First-principles data

- Pb<sub>3</sub>BaO<sub>4</sub> (Cmmm): HSE06 theoretical direct band gap 0.903 eV
- Ag<sub>3</sub>K<sub>3</sub>SbAs (R3m), at 3 GPa: evGW0@PBEsol theoretical direct band gap 1.508 eV, median photon energy of the optical transitions 3.485 eV
- C<sub>2</sub>H<sub>7</sub>ClN<sub>4</sub>O<sub>5</sub> (P2<sub>1</sub>/c), at 2 GPa: r²SCAN+D3(BJ) theoretical direct band gap 5.461 eV
- SrBa2As2 (P-3m1): HSE06 theoretical direct band gap 1.203 eV
- GeSiO<sub>4</sub> (I4<sub>1</sub>md), +3% biaxial strain in the (001) plane, other dimensions held: QSGW theoretical direct band gap 6.453 eV
- Fe<sub>2</sub>Sr<sub>2</sub>NaN<sub>3</sub> (C2/c): r2SCAN theoretical direct band gap 0.950 eV
- Ca2Ga2O5 (Ima2), +2% biaxial strain in the (001) plane: HSEsol theoretical direct band gap 3.456 eV
- thallium pentasulfide (C2/m): HSE06 theoretical direct band gap 1.423 eV
- GaHgCl<sub>4</sub> (P-1), -2.4% uniaxial strain along [100]: HSE06+D3 theoretical direct band gap 4.126 eV, strain energy per atom 1.302 meV per atom, uniaxial stress σ (positive in tension) -0.333 GPa
- Ta<sub>2</sub>GaAlO<sub>8</sub> (Cm): HSE06 theoretical direct band gap 6.032 eV
- Ac<sub>2</sub>ZnO<sub>4</sub> (I4/mmm): HSE06 theoretical direct band gap 4.386 eV
- thiourea phase V (CH<sub>4</sub>N<sub>2</sub>S), +2.4% uniaxial strain along [001], other dimensions held: HSE06+D3 theoretical direct band gap 4.747 eV
- YLa<sub>7</sub>O<sub>12</sub> (Pm): vdW-DF theoretical direct band gap 2.825 eV
- W<sub>2</sub>Ba<sub>3</sub>O<sub>9</sub> (R-3m): GW (G0W0 from r²SCAN) theoretical direct band gap 4.405 eV
- Sr<sub>4</sub>PBiS (I4mm), at 3 GPa: v2-sregTM theoretical direct band gap 0.920 eV
- C<sub>18</sub>H<sub>8</sub>N<sub>4</sub>O<sub>2</sub> (C2/m), at 0.5 GPa: r2SCAN theoretical direct band gap 1.751 eV